Calculated properties

Task: estimate the r2SCAN with HSE06 band edges result for a Fe interstitial defect (Fe<sub>i</sub>) in ordered In<sub>0.25</sub>Al<sub>0.75</sub>As (P-43m) (ordered alloy) (remark: a lower state may be missing).
Answer: highest stable charge 2 e and lowest stable charge 0.00 e